Computed values

gas-phase reaction VF3 → VF2 + F by PBE0-D3(BJ) => V-F distance to the leaving ligand in the reactant 1.749 Å, total Wiberg-Mayer bond order to the leaving ligand 0.79, relaxed force constant of the bond that breaks 367 N/m, Bader charge on the leaving ligand in the reactant -0.66 e, electronic dissociation energy to unrelaxed fragments 521 kJ/mol
gas-phase reaction VFCl3 → VCl3 + F by PBE0-D3(BJ) => V-F distance to the leaving ligand in the reactant 1.708 Å, total Wiberg-Mayer bond order to the leaving ligand 0.90, relaxed force constant of the bond that breaks 486 N/m, Bader charge on the leaving ligand in the reactant -0.58 e, electronic dissociation energy to unrelaxed fragments 471 kJ/mol
the gas-phase reaction V(NtBu)F3 → V(NtBu)F2 + F by PBE0-D3(BJ) => V-F distance to the leaving ligand in the reactant 1.736 Å, total Wiberg-Mayer bond order to the leaving ligand 0.78, relaxed force constant of the bond that breaks 447 N/m, Bader charge on the leaving ligand in the reactant -0.62 e, electronic dissociation energy to unrelaxed fragments 519 kJ/mol